We ran optB88-vdW//rev-vdW-DF2 on RhCl3 adsorbed on CH3-precovered Rh(111) with 7.0 CH3 per nm² (in-plane cell area 1.01 nm²) (remark: the same calculation in rev-vdW-DF2 missed its lab check on clean surfaces) and found that its binding energy to the surface (negative if bound) is -3.72 eV.
When Ru(EtCp)2 adsorbed on Ru(10-15) precovered with 5.9 NH per nm² (in-plane cell area 1.69 nm²) is calculated with rev-vdW-DF2 (remark: this method missed its lab check on clean surfaces; the layer rearranges into a higher form than its reference, and a lower one may exist; an adsorbate's ring lies on the surface, and has nearly left its metal; an adsorbed state may be short-lived; the search may have missed a lower arrangement of the layer), the binding energy to the surface (negative if bound) is -1.26 eV and the change in adsorbate binding energy from the clean surface (positive = weakened, negative = strengthened) is 1.82 eV.
When HBr on the bare surface of amorphous HfO2 (coverage 0.84 × 10¹⁴ cm⁻², molecular state) is calculated with ωB97M-V//r2SCAN+rVV10 (remark: not checked against measurements; one small patch, and a learned potential made the glass; at best metastable, as a reacted form is lower in r2SCAN+rVV10), the ΔE_ads (negative means binding) is -0.62 eV.
When CF2O adsorbed on the Ir (100) facet is calculated with rev-vdW-DF2 (remark: this method missed its lab check), the binding energy to the surface (negative if bound) is -0.66 eV and the reaction energy of formation from gaseous H2O, CH4, HF and H2 is 2.11 eV.
We ran r2SCAN+rVV10 on Ta(NMe2)5 adsorbed on bare NiSi(010), in the setting Pnma, whose b is the shortest axis (coverage 0.44 × 10¹⁴ cm⁻², molecular state) (remark: not checked against measurements; the thin slab distorts; the surface is metastable, as it has a lower form; at best metastable, as a reacted form is lower in r2SCAN+rVV10) and found that its ΔE_ads (negative means binding) is -1.58 eV.
When Hdmap adsorbed on Al-terminated Ni2Al3(10-11) (Hdmap: 1-dimethylamino-2-propanol) is calculated with RPBE//rev-vdW-DF2 (remark: the same calculation in rev-vdW-DF2 missed its lab check), the binding energy to the surface (negative if bound) is -0.14 eV and the reaction energy of formation from gaseous CH4, H2O, NH3 and H2 is 5.49 eV.
We ran r2SCAN+rVV10//rev-vdW-DF2 on the C6H6 adsorbate on the silicon-terminated (110) face of Mo3Si already covered by 17.7 additional silicon atoms per square nanometer (in-plane cell area 1.35 nm²) (remark: the same calculation in rev-vdW-DF2 missed its lab check on clean surfaces; the search may have missed a lower arrangement of the layer) and found that its binding energy to the surface (negative if bound) is -0.65 eV and its change in adsorbate binding energy from the clean surface (positive = weakened, negative = strengthened) is -0.07 eV.
We ran optB88-vdW//rev-vdW-DF2 on atomic Cl adsorbed on Al/Ni-terminated NiAl(110) precovered with 5.3 C2H5 per nm² (0.94 nm² cell) (remark: the same calculation in rev-vdW-DF2 missed its lab check on clean surfaces; the layer rearranges into a lower form than its reference) and found that its binding energy to the surface (negative if bound) is -3.39 eV and its change in adsorbate binding energy from the clean surface (positive = weakened, negative = strengthened) is -0.10 eV.